First-principles data

r2SCAN with HSE06 band edges run on Ti2BaO5 in Pnma, no. 62, point defect O_i finished: E(2+/1+) - E_VBM = 0.85 eV, E_CBM - E(2+/1+) = 3.69 eV, E(1+/0) - E_VBM = 1.12 eV, E_CBM - E(1+/0) = 3.42 eV, E(0/2−) - E_VBM = 3.02 eV, E_CBM - E(0/2−) = 1.51 eV
r2SCAN with HSE06 band edges run on monoclinic TaInO4, point defect In_i (remark: further charges may be stable) finished: E(3+/1+) - E_VBM = 3.84 eV, E_CBM - E(3+/1+) = 1.46 eV